Computed values

| Crystal | Symmetry | System | Method | Result |
|---|---|---|---|---|
| Mo2RuTe4 | P-1 | (100) surface plane, 13.8 Å film | r²SCAN | ⟨dNN⟩ 2.668 Å; height difference between the highest and lowest nuclei in the film 12.51 Å; shortest nearest-neighbor distance 2.615 Å |
| CaYSe2 | P4/mmm | Na substituting for Ca, 1 in 8 | r²SCAN | a 4.114 Å; unit-cell parameter c 5.824 Å; doped-site bond distance d_avg, averaged over the 6 nearest neighbours 2.915 Å; volume change per atom -0.031 % |